crystal; space group; theory; remark; maximum zone-center phonon frequency (no LO-TO splitting) [1/cm]
VHf2TaC4; R-3m; DFT-PBEsol; without LO-TO splitting; 711
Y4CN; Imma; MACE-MPA-0 (machine-learned potential); without LO-TO splitting; 470
SnPtGe; F-43m; optB88-vdW; without LO-TO splitting; 142
Ba2PdCuP2; P-6m2; DFT-PBEsol; without LO-TO splitting; 292